First-principles data

BaCd2P2 (P-3m1) / PBEsol / average electron effective mass 0.06 m_0
BaHf₂O₆Pb (#123) / MS2 (remark: doubtful: it includes the strain energy of another functional's geometry) / heat of formation -3.09 eV/atom
NbOsO4 (Cmmm), +1% uniaxial strain along [100] / PBE / D(E) averaged from about 0.2 eV below to about 0.2 eV above EF 0.484 states/eV per atom / elastic strain energy 1.589 meV atom⁻¹ / uniaxial normal stress (compression negative) 4.408 GPa
Bi₂GeSb₂Te₇ (#164), uniaxial strain ∥ [112̄0]: -3% / LDA / elastic strain energy 5.636 meV atom⁻¹ / uniaxial normal stress (compression negative) -1.967 GPa